First-principles data

Compound & Symmetry & Method & E$_{f}$ [eV/atom] \\
\hline
calcium lanthanum silver telluride (CaLaAgTe$_{3}$) & P2$_{1}$/m & DFT-r2SCAN & -1.5 \\
Cd$_{4}$Se$_{2}$STe & Cm & DFT-r2SCAN & -0.7 \\
BaSrIn2Al2Te8 & P422 & DFT-PBEsol & -0.8 \\
Te$_{2}$As$_{2}$Se & R$\bar{3}$m & PET-MAD-S 1.6+D3(BJ) (machine-learned potential) & -0.1 \\